Simulation summary

reaction Ru(acac)2(CO)2* → Ru(CH3C(O)CHC(CH2)O)(acac)(CO)2* + H* on Ru(0001) precovered with 7.5 H per nm², 1.59 nm² cell, acac: acetylacetonate by RPBE//rev-vdW-DF2 (remark: any barrier to entering the layer is left out) → transition-state energy referenced to the vapour-phase reactant 1.04 eV
dissociation of adsorbed N2H4 into 2 adsorbed NH2 on Mo(110) at a F precoverage of 10.7 nm⁻², slab area 1.12 × 10⁻¹⁴ cm² per cell by RPBE//rev-vdW-DF2 (remark: the layer has a lower arrangement that the search missed; any barrier to entering the layer is left out) → transition-state energy referenced to the vapour-phase reactant -0.47 eV